| formula | method | remark | theoretical E_g (insulator) [eV] |
|---|---|---|---|
| interface between Ti0.8Sc0.2O1.9 and 4H-SiC | dielectric-dependent PBE0 | a learned potential made the glass | 4.771 |
| amorphous P0.7Al0.3O2.2 on GaN | dielectric-dependent PBE0 | a learned potential made the glass | 9.144 |
| interface between AlSmO3 and InAs | dielectric-dependent PBE0 | a learned potential made the glass; this method failed its lab check; 4f levels left out | 6.228 |
| interface between Al0.8Nb0.2O1.7 and Si | dielectric-dependent PBE0 | a learned potential made the glass; this method failed its lab check | 6.670 |
| interface between Mg0.9Sc0.1O1.05 and 4H-SiC | dielectric-dependent PBE0 | a learned potential made the glass | 5.623 |
| interface between Ca0.6Al0.4O1.2 and 4H-SiC | dielectric-dependent PBE0 | a learned potential made the glass | 5.992 |
| interface between Hf0.6Sc0.4O1.8 and InP | dielectric-dependent PBE0 | a learned potential made the glass; this method failed its lab check | 6.074 |
| interface between In0.5Ta0.5O1.71N0.19 and 4H-SiC | dielectric-dependent PBE0 | a learned potential made the glass | 4.150 |
| amorphous P2O5 on monolayer MoSe2 | dielectric-dependent PBE0 | a learned potential made the glass; this method failed its lab check | 8.908 |
| interface between Si0.8Nb0.2O1.8N0.2 and GaN | dielectric-dependent PBE0 | a learned potential made the glass | 6.385 |
| interface between Nb0.8Hf0.2O1.75N0.44 and GaN | dielectric-dependent PBE0 | a learned potential made the glass | 3.789 |
| interface between ScN0.14O1.29 and 4H-SiC | dielectric-dependent PBE0 | a learned potential made the glass | 5.055 |
| interface between Ga0.6Ta0.4O1.16N0.5 and GaN | dielectric-dependent PBE0 | a learned potential made the glass | 4.431 |
| interface between Ta0.9Y0.1O2.4 and GaN | dielectric-dependent PBE0 | a learned potential made the glass | 5.567 |
| interface between Al0.6Ti0.4O1.7 and Si | dielectric-dependent PBE0 | a learned potential made the glass; this method failed its lab check | 5.855 |
| amorphous La0.6Al0.4O1.5 on InGaSb2 | dielectric-dependent PBE0 | a learned potential made the glass; this method failed its lab check | 5.968 |